Simulation summary

r²SCAN-D4//ωB97X-D3(BJ) run on gaseous GeF2(NH2), name: amidodifluorogermanium (remark: not checked against measurements) finished: ionization energy without geometry relaxation = 9.57 eV, adiabatic ionization energy (AIE) = 8.62 eV, vertical electron affinity EA_v = 1.80 eV, adiabatic electron affinity (EA_a) = 2.63 eV, vertical photodetachment energy of the anion = 3.33 eV
r²SCAN+rVV10 run on acetylacetone (enol) adsorbed on Si(100)-(2×1), with one NH2 and one H on each dimer, and every NH2 on the same side of the row, coverage 0.85 per nm², intact (remark: at best metastable, as a reacted form is lower in r2SCAN+rVV10) finished: shortest donor-H-to-acceptor distance in N-H···O hydrogen bonds from the surface = 2.22 Å
r²SCAN + T-matrix and Boltzmann transport run on wurtzite AlN in P63mc, O on N's site, charge +1, no free-carrier scattering, 1e20 defects/cm³ (remark: this method missed its lab check on dopants that give free carriers; the defect's scattering is probably a little low) finished: in-plane (⊥ c) lattice thermal conductivity at 300 K = 309 W/m-K, phonon thermal conductivity parallel to the c-axis at T = 300 K = 278 W/m-K
rev-vdW-DF2 run on Sb-for-S substitution in a freestanding 2H-phase MoS₂ monolayer (remark: a lower bound, as the guest's own compounds aren't counted; not checked against measurements) finished: formation energy of the neutral defect (Mo-rich, Sb from solid Sb) = 1.09 eV, formation energy of the neutral defect (S-rich, Sb from solid Sb) = 2.43 eV
r2SCAN meta-GGA run on a-InZnO (In:Zn = 1:2), Zn atom (bonded to 4 O; 2.54 Å from the defect) at an O vacancy (charge 0; the missing O was bonded to 2 In and 3 Zn; nearest metals Zn at 2.0 Å, In at 2.0 Å, Zn at 2.1 Å, In at 2.2 Å and Zn at 2.5 Å) (remark: not checked against measurements; a learned potential made the glass; it may ionize in a larger cell; with the core hole its sign may differ) finished: initial-state Zn 1s core-level binding energy shift relative to the Zn average in the defect-free film = 0.39 eV, defect-induced initial-state shift in the Zn 1s binding energy of the same atom = -0.13 eV
HSE06 ΔSCF on r²SCAN+rVV10 geometries run on clean m-HfO₂(1̄11), Hf atom (bonded to 4 Cl, and to 2 O of the surface) of intact adsorbed HfCl4, θ = 0.76 nm⁻² (remark: not checked against measurements; partly dissociated, with a bond stretched by over 18%; less sure for a transition metal in a compound) finished: ΔBE(Hf 4f7/2) vs. gas-phase HfCl₄ (reference Hf bonded to 4 Cl) = -1.92 eV
rev-vdW-DF2 run on CH₂NC* fragmentation step giving CH₂* + CN* on an W(110) slab (remark: not checked against measurements) finished: energy change of the surface reaction, each species adsorbed on its own = -1.42 eV
LAK on r²SCAN geometries run on amorphous In-Ga-Zn oxide (In:Ga:Zn = 1:3:2), In atom (with a share of the trapped electrons; neighbours O at 2.05, 2.23, 2.37 and 2.63 Å; nearest metal In at 2.90 Å; 1.44 Å from the defect) at an O vacancy holding one H (charge -1; as H on metal; the missing O was bonded to 2 In and 1 Ga; nearest metals In at 1.4 Å, In at 1.8 Å, Ga at 2.3 Å, Zn at 3.4 Å and Zn at 3.4 Å) (remark: such values missed their lab check, which had only other elements; a learned potential made the glass; metals trap two of the electrons, and in HSE06 such forms are almost never as stable as charge +1) finished: nuclear quadrupole interaction constant C_Q(¹¹⁵In) = -435 MHz, η (EFG) = 0.36